DFT results

* bare Co(0001), ordered monolayer of the thiol C18H38S (R-SH → RS* + ½ H2, R = octadecyl), 5.44 molecules per nm², 2 per cell: r²SCAN+rVV10 on rev-vdW-DF2 geometries (remark: this kind of calculation missed its lab check; such changes were mostly too negative) overlayer-induced change in work function ΔW -1.79 eV
* bare Cu(100) surface, ordered monolayer of the carboxylic acid C12H22O2 (R-COOH → RCOO* + ½ H2, R = undec-10-enyl), molecular coverage 5.26 nm⁻², 2 per periodic cell: optB88-vdW on rev-vdW-DF2 geometries (remark: this kind of calculation missed its lab check; such changes were mostly too negative; noisy by about 0.05 eV) overlayer-induced change in work function ΔW -0.56 eV
* bare Pt(111) surface, ordered monolayer of the sulfonic acid C12H26O3S (R-SO3H → RSO3* + ½ H2, R = dodecyl), molecular coverage 5 nm⁻², 1 per periodic cell: optB88-vdW on rev-vdW-DF2 geometries (remark: this kind of calculation missed its lab check; such changes were mostly too negative; noisy by about 0.05 eV; includes a rearrangement of the surface) overlayer-induced change in work function ΔW -2.43 eV
* bare tetragonal SrTiO3(001), TiO2-ended, ordered monolayer of the alcohol C8H18O (R-OH → RO* + H*, R = octyl, H* on a surface anion), 4.95 molecules per nm², 3 per cell: r²SCAN+rVV10 on rev-vdW-DF2 geometries (remark: this kind of calculation missed its lab check; such changes were mostly too negative) surface-dipole contribution to the work function change on coating (vacuum-level step, no band bending) -0.71 eV
* unmodified TiN (100) surface, ordered monolayer of the alcohol C10H5F17O (R-OH → RO* + ½ H2, R = 1H,1H,2H,2H-perfluorodecyl), molecular coverage 3.74 nm⁻², 2 per periodic cell: r²SCAN+rVV10 on rev-vdW-DF2 geometries (remark: this kind of calculation missed its lab check; such changes were mostly too negative) overlayer-induced change in work function ΔW 2.11 eV
* 4H-SiC(0001), with one OH on each top Si atom, ordered monolayer of the aminosilane C8H21NSi (O-H* + R-SiMe2(NMe2) → O-SiMe2R* + HNMe2, R = butyl), 2.04 molecules per nm², 1 per cell: BEEF-vdW on rev-vdW-DF2 geometries (remark: this kind of calculation missed its lab check; on the hexagonally stacked one of this polytype's two terraces; such changes were mostly too negative; the uncoated slab has two close forms, which differ in work function) surface-dipole contribution to the work function change on coating (vacuum-level step, no band bending) 0.05 eV
* unmodified ZrN (100) surface, ordered monolayer of the thiol C8H18S (R-SH → RS* + ½ H2, R = octyl), molecular coverage 3.18 nm⁻², 1 per periodic cell: BEEF-vdW on rev-vdW-DF2 geometries (remark: this kind of calculation missed its lab check; such changes were mostly too negative) overlayer-induced change in work function ΔW 0.92 eV
* unpassivated tetragonal W2N(001) slab with the β-Mo2N structure, ordered monolayer of the phosphonic acid C8H19O3P (R-PO(OH)2 → RPO3H* + ½ H2, R = octyl), molecular coverage 3.64 nm⁻², 2 per periodic cell: r²SCAN+rVV10 on rev-vdW-DF2 geometries (remark: this kind of calculation missed its lab check; such changes were mostly too negative) overlayer-induced change in work function ΔW -1.96 eV
* adsorbate-free anatase TiO2(101), ordered monolayer of the thiol C7H8S (R-SH → RS* + H*, R = benzyl, H* on a surface anion), molecular coverage 2.58 nm⁻², 1 per periodic cell: BEEF-vdW on rev-vdW-DF2 geometries (remark: this kind of calculation missed its lab check; such changes were mostly too negative; protons moved, so the layer isn't quite the equation's product) surface-dipole contribution to the work function change on coating (vacuum-level step, no band bending) -1.14 eV
* unmodified NiAl (110) surface, ordered monolayer of the thiol C10H5F17S (R-SH → RS* + ½ H2, R = 1H,1H,2H,2H-perfluorodecyl), molecular coverage 3.46 nm⁻², 2 per periodic cell: rev-vdW-DF2 (remark: this kind of calculation missed its lab check; such changes were mostly too negative) overlayer-induced change in work function ΔW 0.05 eV
* unmodified GaN (10-10) surface, ordered monolayer of the phosphonic acid C6H6F9O3P (R-PO(OH)2 → RPO3H* + H*, R = 1H,1H,2H,2H-perfluorohexyl, H* on a surface anion), molecular coverage 3.04 nm⁻², 1 per periodic cell: BEEF-vdW on rev-vdW-DF2 geometries (remark: this kind of calculation missed its lab check; such changes were mostly too negative; protons moved, so the layer isn't quite the equation's product) surface-dipole contribution to the work function change on coating (vacuum-level step, no band bending) 2.50 eV
* hydroxyl-terminated α-Al2O3(0001) (bridging OH, 15.3 nm⁻²), ordered monolayer of the silanetriol C11H24O3Si (O-H* + R-Si(OH)3 → O-Si(OH)2R* + H2O, R = undec-10-enyl), molecular coverage 5.11 nm⁻², 1 per periodic cell: BEEF-vdW on rev-vdW-DF2 geometries (remark: this kind of calculation missed its lab check; such changes were mostly too negative; the silanes aren't cross-linked) surface-dipole contribution to the work function change on coating (vacuum-level step, no band bending) 1.44 eV